Computed values

Q: What does GGA-PBEsol give for Ba3Bi2 (P-3m1) (remark: without LO-TO splitting)?
A: The ω_max(Γ) is 96 cm^-1.

Task: estimate the r²SCAN result for BaYF5 (P4/mmm) (-1.5% biaxial strain in the (001) plane) (remark: without LO-TO splitting).
Answer: ω_max(Γ) 437 cm^-1

Q: What does r²SCAN give for TiWVC3 (P3m1) (+1% biaxial strain in the (10-10) plane, other dimensions held) (remark: without LO-TO splitting)?
A: The ω_max(Γ) is 666 cm^-1.

Q: What does GGA-PBEsol give for Au3Cu5 (Cmmm) (at 3 GPa) (remark: without LO-TO splitting)?
A: The ω_max(Γ) is 224 cm^-1.

Q: What does r2SCAN+rVV10 give for Ge2TeSe4S2 (C2) (remark: without LO-TO splitting)?
A: The ω_max(Γ) is 320 cm^-1.

Task: estimate the PET-OMat-S (machine-learned potential) result for Co2TaAl3 (Cmmm) (remark: without LO-TO splitting).
Answer: ω_max(Γ) 385 cm^-1

Task: estimate the PET-OMat-S (machine-learned potential) result for YPd2Al3 (P6/mmm) (+3% biaxial strain in the (10-10) plane) (remark: without LO-TO splitting).
Answer: ω_max(Γ) 429 cm^-1

Task: estimate the GGA-PBEsol result for Mg2Cd5Te7 (R3m) (remark: without LO-TO splitting).
Answer: ω_max(Γ) 270 cm^-1

Q: What does HSE give for InGa3P2Sb2 (P-4m2) (-3% biaxial strain in the (001) plane, other dimensions held) (remark: without LO-TO splitting)?
A: The ω_max(Γ) is 358 cm^-1.

Task: estimate the PET-OMat-S (machine-learned potential) result for ErRh2PtB (P4/mmm) (remark: without LO-TO splitting).
Answer: ω_max(Γ) 580 cm^-1

Q: What does HSE give for NbCu2 (I4/mmm) (remark: without LO-TO splitting)?
A: The ω_max(Γ) is 214 cm^-1.

Task: estimate the Stillinger-Weber (force field) result for Cd2Zn3S2Se3 (R3m) (-2% biaxial strain in the (11-20) plane) (remark: without LO-TO splitting).
Answer: ω_max(Γ) 438 cm^-1

Q: What does GGA-PBEsol give for ScTiCu4ZnAl (P4/mmm) (remark: without LO-TO splitting)?
A: The ω_max(Γ) is 315 cm^-1.

Q: What does SG4 give for LiCuTe (F-43m) (remark: without LO-TO splitting)?
A: The ω_max(Γ) is 321 cm^-1.

Q: What does MACE-MPA-0 (machine-learned potential) give for MnAu2 (I4/mmm) (on the lattice of TiAu2) (remark: without LO-TO splitting)?
A: The ω_max(Γ) is 160 cm^-1.

Task: estimate the HSE result for Mg2Hg2ZnS5 (R3m) (-0.75% biaxial strain in the (11-20) plane) (remark: without LO-TO splitting).
Answer: ω_max(Γ) 398 cm^-1

Q: What does GGA-PBEsol give for GaIn2AlN4 (Cmmm) (on the lattice of ScIn2AlN4) (remark: without LO-TO splitting)?
A: The ω_max(Γ) is 615 cm^-1.

Q: What does GGA-PBEsol give for Si5C (P3m1) (remark: without LO-TO splitting)?
A: The ω_max(Γ) is 719 cm^-1.

Task: estimate the MACE-MPA-0 (machine-learned potential) result for RhCu2Zn3 (P4/mmm) (remark: without LO-TO splitting).
Answer: ω_max(Γ) 188 cm^-1

Q: What does SevenNet-0 (machine-learned potential) give for Tl2SiSe3 (P-1) (-2.4% biaxial strain in the (001) plane) (remark: without LO-TO splitting)?
A: The ω_max(Γ) is 393 cm^-1.

Task: estimate the r²SCAN result for Au2HgSiTe4 (I-42m) (remark: without LO-TO splitting).
Answer: ω_max(Γ) 326 cm^-1

Task: estimate the BEEF-vdW result for RbScO2 (P6_3/mmc) (remark: without LO-TO splitting).
Answer: ω_max(Γ) 567 cm^-1

Task: estimate the GGA-PBEsol result for GaAl3As2PSb (Pm) (+0.5% biaxial strain in the (001) plane) (remark: without LO-TO splitting).
Answer: ω_max(Γ) 402 cm^-1

Task: estimate the SevenNet-l3i5 (machine-learned potential) result for Cd4Zn3S6Se (R3m) (-0.5% biaxial strain in the (0001) plane) (remark: without LO-TO splitting).
Answer: ω_max(Γ) 310 cm^-1